Calculated properties

| compound | space group | system | theory | remark | result |
|---|---|---|---|---|---|
| monoclinic ZrO2 | P21/c | Cl on O's site next to interstitial F, charge +1, spin 1/2, on the O site with 3 Zr at a mean 2.09 Å, about C1 symmetry | DD-PBE0 on HSE06 geometries | this charge is never the stable one | summed spin population Σρ(Cl) 0.25 electrons; summed spin population Σρ(F) 0.01 electrons; summed spin population Σρ(O) 0.76 electrons; summed spin population Σρ(Zr) -0.02 electrons |
| H–Ge(100)(2×1) with one Ge–H bond per dimer atom | - | band of the C-H stretch of CH3 bonded to N (the higher in wavenumber of 2 such; 2 modes per cell) at the reacting site after the step Ge-H* + SiMe3(NMe2) → Ge-NMe2* + SiHMe3, 1.3 nm² cell | r²SCAN+rVV10 | not checked against measurements; the product may have lower forms | infrared band strength per cell for out-of-plane polarisation 31 km/mol |
| amorphous indium gallium zinc oxide with an atomic ratio of In:Ga:Zn = 10:1:1 | - | Zn atom (bonded to 3 O; to 4 O without the defect; 3.47 Å from the defect) at an O vacancy with one H 2.6 Å away (charge -1; as H on metal; the missing O was bonded to 3 In; the metals nearest to the vacant site are In at 1.9 Å, In at 2.2 Å, In at 2.3 Å, In at 2.9 Å and Zn at 3.2 Å) | r2SCAN | such values missed their lab check; a learned potential made the glass; it may ionize in a larger cell; metals trap two of the electrons, and in HSE06 such forms are almost never as stable as charge +1 | electric quadrupole interaction constant C_Q(⁶⁷Zn) 49.9 MHz; quadrupolar asymmetry parameter η_Q 0.25 |
| Si(111), with one F on each top Si atom | - | etch step (*Si)2SiF2 + Br2(g) → (*Si)SiBrF2 + *SiBr (Br2 breaking the Si-Si back bond; once the site has reacted with 1 F2), 1.15 nm² cell | HSE06-D3(BJ)//r²SCAN+rVV10 with a ωB97M-V cluster correction | not checked against measurements; an adsorbed atom starts beneath the surface | E_ads of the reactant (negative if bound) -0.21 eV |
| Hf(MeCp)2Me(OMe) adsorbed on amorphous SiO2 with 4.1 Si-CH3 per nm² | - | coverage 0.69 per nm², intact | r²SCAN+rVV10 | one small patch, and a learned potential made the glass | adsorption-induced vacuum level shift 0.19 eV |
| gaseous Mo(vtms)(CO)5⁻ | - | doublet, in loosely held pieces, anion of: pentacarbonyl(vinyltrimethylsilane)molybdenum | ωB97X-D3(BJ) | - | zero-point energy 5.304 eV |
| O-adsorbed Ta(110) (θ = 4.3 O/nm², initially adsorbate-free surface) | - | removal of one surface atom as TaO2(g), 0.92 nm² cell | r²SCAN+rVV10 | not checked against measurements; an upper bound | lowest removal energy found among the sites, with any ligands supplied by the surface 10.31 eV |
| clean Cu(100) | - | ordered monolayer of the thiol C11H25NS (R-SH → RS* + ½ H2, R = 11-aminoundecyl), 4.51 molecules per nm², 2 per cell | r²SCAN+rVV10 on rev-vdW-DF2 geometries | this kind of calculation missed its lab check; without the metal adatoms that real thiolates bind; such changes were mostly too negative | ΔΦ -2.23 eV |
| manganese diffusion along the (112̄2)[11̄00] symmetric tilt grain boundary in hexagonal close-packed ruthenium | - | - | PBEsol | the same calculation in r2SCAN missed its lab check | energy of Mn in the substitutional position above its ground-state configuration there 0.00 eV; substitutional manganese–ruthenium vacancy pair energy relative to the most stable manganese state there 2.51 eV; energy of interstitial or interstitialcy Mn above the most favourable Mn configuration there 2.55 eV |
| the gas-phase dissociative ionization e⁻ + CuCp(C2H4) → Cu(C2H4) + Cp⁺ + 2 e⁻ | - | - | CCSD(T)//ωB97X-D3(BJ) | not checked against measurements | thermochemical onset at 0 K 12.68 eV |
| Th substituting for Ir at the Σ5 (310)[001] symmetric tilt grain boundary in fcc Ir | - | one Th atom per 0.23 nm² of boundary, pulled along its normal at 0 K with the lateral lattice held, 44-site bicrystal 3.9 Å across at its narrowest with boundaries 14 Å apart, strain counted from the clean bicrystal's length, tension positive | PBEsol | not fully relaxed | tensile stress at 13.5% strain 17.4 GPa; tensile stress at 15% strain 16.9 GPa; tensile stress at 18% strain 17.4 GPa; tensile stress at 21% strain 16.6 GPa |
| Ti₂CN | No. 141 | vanadium at the Ti position, an ordered alloy | optB86b-vdW on r²SCAN geometries | not checked against measurements | dissolution energy of V with elemental bulk V and Ti as reference states 1.27 eV |
| gaseous Cr(PF3) | - | name: (trifluorophosphine)chromium | binary-encounter-Bethe (BEB) theory on G0W0 levels//ωB97X-D3(BJ) | not checked against measurements | 50 eV total electron ionisation (EI) cross-section 10.2 Å²; 70 eV total electron ionisation (EI) cross-section 11.1 Å²; 100 eV total electron ionisation (EI) cross-section 11.3 Å²; 200 eV total electron ionisation (EI) cross-section 9.80 Å²; 500 eV total electron ionisation (EI) cross-section 6.31 Å²; 1000 eV total electron ionisation (EI) cross-section 3.98 Å² |
| OAc⁻ + Cr(OAc)₂ fragmentation channel of gas-phase Cr(OAc)₃⁻ | - | - | ωB97M-V//ωB97X-D3(BJ) | not checked against measurements | energy change on dissociation at 0 K 1.83 eV |
| adsorbed acac layer on Al/Ru-terminated RuAl(110) | - | 1.01 nm² cell, acac: acetylacetonate | rev-vdW-DF2 | not checked against measurements | integral formation energy per adsorbate at 1.0 nm⁻² coverage, vs. CH₄(g), H₂O(g) and H₂(g) 3.37 eV; integral formation energy per adsorbate at 2.0 nm⁻² coverage, vs. CH₄(g), H₂O(g) and H₂(g) 3.33 eV; integral formation energy per adsorbate at 3.0 nm⁻² coverage, vs. CH₄(g), H₂O(g) and H₂(g) 3.58 eV; integral formation energy per adsorbate at 3.9 nm⁻² coverage, vs. CH₄(g), H₂O(g) and H₂(g) 4.38 eV |
| gas-phase reaction AlCp3 → AlCp2 + Cp | - | - | a collision-limit estimate on r²SCAN-D4//PBE0-D3(BJ) | not checked against measurements | log10 of an upper bound on the high-pressure rate constant in s⁻¹ at 200 °C -7.3; log10 of an upper bound on the high-pressure rate constant in s⁻¹ at 300 °C -2.4; log10 of an upper bound on the high-pressure rate constant in s⁻¹ at 400 °C 1.0 |
| non-crystalline Ga-Zn oxide of metal composition Ga:Zn = 2:1 | - | nearest metal to an H on metal at interstitial H (charge -1) | r²SCAN ΔSCF | not checked against measurements; a learned potential made the glass; without the cell's charged background, about 0.2 eV higher per unit of positive charge; some sites include a lasting rearrangement of the glass; most sites probably have a lower form | site-averaged Ga 2p CLS (24 Ga sites, site BE minus mean Ga BE in the defect-free film) -0.27 eV; minimum Ga 2p core-level binding-energy shift over 24 Ga sites (relative to the Ga mean in the defect-free film) -1.00 eV; Ga 2p chemical shift with respect to the average Ga 2p binding energy in the defect-free film, highest of 24 sites where that atom is gallium 0.25 eV; mean Ga 2p binding-energy shift of the 15 sites coordinated by 3 O and 1 H, referenced to the mean for Ga in the defect-free film -0.13 eV; mean Ga 2p binding-energy shift of the 8 sites coordinated by 4 O and 1 H, referenced to the mean for Ga in the defect-free film -0.44 eV; site-averaged Zn 2p CLS (8 Zn sites, site BE minus mean Zn BE in the defect-free film) 0.11 eV |
| transition state of the gas-phase reaction MoCp2 + B(OH)(OSiH3)2 → MoH(OB(OSiH3)2)Cp2 | - | triplet path; second reactant: a molecular model of boron's hydroxyl; surface modeled: silica | ωB97X-D3(BJ) | - | modulus of the imaginary frequency ω‡ 803 1/cm; overall charge on the first reactant's atoms by Hirshfeld (stockholder) partitioning 0.55 e; N_α − N_β on the first reactant fragment 1.88 |
| surface reaction CH₃OH_ads → CH₃O_ads + H_ads on Mo(321) with 6.3 × 10¹⁴ cm⁻² of preadsorbed Br | - | 1.11 nm² cell | harmonic transition-state theory on RPBE//rev-vdW-DF2 | - | log10 of the rate constant of the forward reaction in s⁻¹ at 200 °C 9.6; log10 of the rate constant of the forward reaction in s⁻¹ at 300 °C 10.2; log10 of the rate constant of the forward reaction in s⁻¹ at 400 °C 10.6; 300 °C reverse rate constant per site at unit coverages, log10(k/s⁻¹) -1.7 |
| ZrO₂:Mg (Pca2₁, 6.25% cation-site substitution, 3.12% of O sites vacant for charge balance) | - | (001) film at +2% biaxial strain, one quasi-random Zr30Mg2O62 cell, uniform polarization reversal through the tetragonal structure | r²SCAN+rVV10 | the tetragonal structure is distorted | volume per cation site at the transition state 34.79 Å^3; calculated E_gap (at the transition state) 4.37 eV |
| titanium monosilicide (TiSi) | No. 62 | potassium impurity atoms dissolved, rich limits set by the pure elements or spontaneous vacancies, ignoring other compounds | RPBE on r²SCAN geometries | the same calculation in r2SCAN missed its lab check; this route is in doubt | activation energy for Si-vacancy-mediated diffusion at equilibrium under Ti-rich conditions, referenced to the most stable site 1.71 eV; activation energy for Si-vacancy-mediated diffusion at equilibrium under Si-rich conditions, referenced to the most stable site 5.55 eV |
| amorphous Ga-Zn oxide (Ga:Zn = 1:1) | - | O atom (bonded to 2 Ga and 2 Zn; 3.04 Å from the defect) at interstitial H (charge -1; as H on metal; nearest metals Ga at 1.6 Å, Zn at 2.1 Å, Ga at 2.9 Å, Zn at 3.0 Å and Zn at 3.3 Å) | HSE06 on r²SCAN geometries | such values missed their lab check; a learned potential made the glass; usually not the lowest form at this charge | ¹⁷O quadrupolar coupling constant C_Q 2.93 MHz |
| 4H-silicon carbide | - | Be at the Si position neighboring P at the C position (BeSi–PC), 4H polytype, charge 0, spin 1/2, on the hexagonal site of Si and the quasi-cubic site of C, about C1 symmetry, nucleus: C with 1 Be at 1.81 Å and 3 Si at 1.85 to 1.86 Å, 3.0 Å from the atom with the most spin | HSE06 | - | carbon-13 contact hyperfine coupling 6.61 MHz; ¹³C anisotropic hyperfine parameter b (A∥ = a + 2b) 6.18 MHz; net spin within the atom's Voronoi cell 0.057 electrons; N_s↑ − N_s↓ in the atom's PAW sphere 0.002 electrons; net p-electron spin within the atom's projector augmented-wave sphere 0.033 electrons |
| amorphous indium gallium zinc oxide with an atomic ratio of In:Ga:Zn = 1:3:2 | - | O atom (bonded to 1 In and 2 Ga at 1.85 to 2.17 Å), defect-free, quenched sample 6 | r²SCAN with semicore states | such values missed their lab check; a learned potential made the glass | ¹⁷O quadrupolar coupling constant C_Q 4.91 MHz |
| SrO-terminated tetragonal SrTiO₃(001), hydroxylated and reconstructed, with bridging OH (two Sr each) and lattice OH, and Cl in place of 1.7 OH per nm² | - | reaction OH(surface) + HCl(g) → Cl(surface) + H2O(g), 1.21 nm² cell | HSE06//r²SCAN+rVV10 | not checked against measurements | cumulative average reaction energy up to this coverage, starting from zero -1.10 eV; coverage-averaged reaction energy, 0.8 nm⁻² → this coverage -1.05 eV |
| Si(NH₂)F₂-N(SiH₃)₂ + HO₂⁻ (O-O intact) in aqueous solution, Si-N bond cleavage (silicon nitride cluster model) | - | 3 further explicit waters, etchant at 1 mol/L, associative path | PBE0-D3(BJ)/SMD//B3LYP-D4 | this method missed its lab check | Gibbs free energy of TS5 (H transfer) relative to the separated reactants at 25 °C -9.5 kJ/mol; Gibbs energy change from the separated reactants to the fifth intermediate (adduct) at 25 °C -8.4 kJ/mol; free-energy change at 25 °C on going from the separated reactants to the sixth transition state (cleavage of the Si-N bond) 0.1 kJ/mol; G_rel of the product complex (25 °C, reference: infinitely separated reactants) -64.1 kJ/mol |
| Si3H8 adsorbed on Si-terminated MnP-type RhSi(011) (axes b < a < c) precovered with 4.4 PF3 per nm² | - | 1.58 nm² cell | RPBE//rev-vdW-DF2 | the same calculation in rev-vdW-DF2 missed its lab check on clean surfaces; it may split as it lands; an adsorbed state may be short-lived; it binds differently on the clean surface | weakening of adsorption relative to the clean surface (positive if weaker) 0.02 eV |
| gaseous BCl(NiPr2) | - | name: chloro(diisopropylamido)boron | ωB97M-V//ωB97X-D3(BJ) | not checked against measurements | adiabatic ionization energy (AIE) 5.75 eV |
| wurtzite gallium nitride | No. 186 | Ca at the Ga position neighboring Mg at the Ga position (CaGa–MgGa), in its lowest form at each charge | HSE06 | not checked against measurements | hydrostatic strain-induced shift in formation energy for charge state q = 0 at ΔV/V = -1.5% 268 meV; hydrostatic strain-induced shift in formation energy for charge state q = 0 at ΔV/V = +1.5% -267 meV; change in defect formation energy at -2% biaxial strain in the (001) plane for charge state 0 628 meV; change in defect formation energy at +2% biaxial strain in the (001) plane for charge state 0 -705 meV; formation enthalpy change of the defect in charge state 0 with uniaxial loading along [100] to -1% strain, preferred orientation 103 meV; formation enthalpy change of the defect in charge state 0 with uniaxial loading along [100] to +1% strain, preferred orientation -124 meV |
| bixbyite indium(III) oxide | No. 206 | Zn at the In position neighboring H at an interstitial site (Zn_In–Hᵢ), on the In site with 6 O neighbours at a mean 2.19 Å, net spin 1 μB at charge +1 and 0 μB at charge 0, in a metastable form at charge 0 | HISS + one-dimensional multiphonon theory with HSE06 coupling | the carrier changes its orbital on the way; the host also self-traps holes; from an extrapolated curve; such values missed their lab check badly, and real capture can be far faster | hole-capture cross section of the 0 charge state at room temperature, direct multiphonon process 4e-15 cm² |
| amorphous indium gallium zinc oxide with an atomic ratio of In:Ga:Zn = 2:3:1 | - | O atom (bonded to 2 In and 1 Ga; 3.50 Å from the defect) at an O vacancy (charge 0; the missing O was bonded to 2 In and 2 Ga; nearest metals In at 1.9 Å, Ga at 1.9 Å, Ga at 2.4 Å, In at 2.4 Å and In at 3.6 Å) | HSE06 on r²SCAN geometries | such values missed their lab check; a learned potential made the glass | ¹⁷O quadrupolar coupling constant C_Q 4.84 MHz |
| bare (0001) face of beta-Si₃N₄ | - | N atom (in C8H19N2Si; bonded to C and Si, and to Si of the surface; N-C 1.49 Å, N-Si 1.75 Å, N-surface Si 1.71 Å) of reacted SiH2(NHtBu)2 (split into C8H19N2Si (on N and Si), H (on Si) and 2 × H (on N)), coverage 0.67 per nm² | r²SCAN ΔSCF on r²SCAN+rVV10 geometries | not checked against measurements; the surface is metastable, as it has a lower form; other products may be lower | core-level N 1s binding-energy shift (relative to N bonded to H, C and Si in gaseous SiH2(NHtBu)2) -0.56 eV; initial-state part of the N 1s shift (relative to N bonded to H, C and Si in gaseous SiH2(NHtBu)2) 1.02 eV; final-state (screening) part of the N 1s shift (relative to N bonded to H, C and Si in gaseous SiH2(NHtBu)2) -1.58 eV |